First-principles data

compound, symmetry, case, functional, remark, result, experiment
YNi2Zn4, I4/mmm, -, r²SCAN+rVV10, -, mean density of states in a window of roughly ±0.2 eV centred on EF 0.459 states/eV per atom, -
MgBeGe2P4, I-4, -, DFT-HSE06, without LO-TO splitting, highest optical phonon frequency at Γ 534 cm-1, -
iron monotelluride, P63/mmc, -, PBEsol+DMFT, -, maximum PM-phase persistent d-shell moment 2.138 μ_B; maximum short-time (τ = 0) d-shell moment 2.509 μ_B, -
Al3Ga5P3As4Sb, Pm, -, PBEsol+D3, -, mh* (harmonic average over directions) 0.196 m_0, -
MgCaO2, Pmmn, -, DFT-PBEsol, -, computed band gap 4.31 eV, -
ordered NbAs0.125P0.875, Cmm2, (010) in-plane biaxial strain of +0.8%, MACE-MPA-0 (machine-learned potential), without LO-TO splitting, highest optical phonon frequency at Γ 280 cm-1, -
ordered In0.4Ga0.6As, I-4m2, -, DFT-PBEsol, -, computed band gap 0.00 eV, "In0.4Ga0.6As (alloy, F-43m): band gap 0.9 eV (polycrystal, direct, n-type, extrapolated to 0 K, optical absorption)"
LaCd, R-3m, -, SCAN, -, computed band gap 0.00 eV, -
TiNb2Mo5, I4/mmm, -, PET-OMAD-S (machine-learned potential), -, lowest zone-center optical phonon frequency (negative if imaginary) 162.9 cm-1, -
Mg2Pt2Ga, C2/m, -, SG4, -, mean density of states in a window of roughly ±0.4 eV centred on EF 0.320 states/eV per atom, -
WTiMo2Te8, Pmm2, -, DFT-HSE06, -, mean density of states in a window of roughly ±0.4 eV centred on EF 0.320 states/eV per atom, -
Y2ZrC2N, C2/m, -, DFT-PBEsol, -, mean atomic volume 14.2 Å³ per atom, -